1. Ti2CN (P-1), neutral Ti vacancy (next to 3 C and 3 N), 32-atom cell: DFT-PBE D(E) averaged from about 0.4 eV below to about 0.4 eV above EF 0.228 states/eV per atom
2. InAl₂Sb₃(112̄0) slab (P3m1), 4.5 Å thick: DFT-PBE electron affinity (EA) 3.7 eV
3. scandium orthotantalate (Pc), neutral missing Ta atom, 24 atoms per supercell: DFT-PBEsol mean outward displacement of first-shell atoms from the defect site -0.034 Å, maximum displacement of a host atom from its unrelaxed position 1.030 Å
4. ZrTiSnSiO8 (I-4m2): SevenNet-0 (machine-learned potential) (remark: doubtful: the cell and its end members may not have kept one structure) mixing energy relative to Zr₂SnSiO₈ and Ti₂SnSiO₈ in the I4̄m2 structure 42.48 meV per atom